{"formula": "ordered In0.5Al0.5P", "sg": "P-4m2", "case": "point defect Bi_P", "xc": "r²SCAN", "nearest-neighbor Bi-Al distance (charge state +1) [Å]": 2.67, "off-center displacement of Bi (charge state +1) [Å]": 0.10, "nearest-neighbor Bi-Al distance (charge state 0) [Å]": 2.65, "off-center displacement of Bi (charge state 0) [Å]": 0.03}